Computed values

Q: What does DFT-HSE06 give for Nb<sub>Zr</sub> in CaY<sub>2</sub>ZrO<sub>6</sub> (calcium yttrium zirconium oxide) in R3?
A: The donor level (+/0) above E<sub>v</sub> is 4.32 eV, the donor level (+/0) below E<sub>c</sub> is 1.91 eV, the acceptor level (0/-) above E<sub>v</sub> is 4.96 eV, the acceptor level (0/-) below E<sub>c</sub> is 1.27 eV, the double acceptor level (-/2-) above E<sub>v</sub> is 5.55 eV and the double acceptor level (-/2-) below E<sub>c</sub> is 0.68 eV.

Q: What does DFT-HSE06 give for N<sub>Te</sub> in BaCaTe<sub>4</sub> (barium calcium telluride) in P4/nbm?
A: The acceptor level (0/-) above E<sub>v</sub> is 0.03 eV and the acceptor level (0/-) below E<sub>c</sub> is 0.82 eV.

Q: What does r2SCAN with HSE06 band edges give for S<sub>O</sub> in Sm<sub>2</sub>Ti<sub>2</sub>O<sub>5</sub>S<sub>2</sub> in I4/mmm (site 2a at 0 0 0) (remark: 4f levels left out)?
A: The donor level (+/0) above E<sub>v</sub> is 0.07 eV and the donor level (+/0) below E<sub>c</sub> is 1.91 eV.

Task: estimate the DFT-r2SCAN result for a nearest-neighbor In<sub>Si</sub>–Cr<sub>i</sub> pair in diamond cubic elemental silicon.
Answer: donor level (+/0) above E<sub>v</sub> 0.17 eV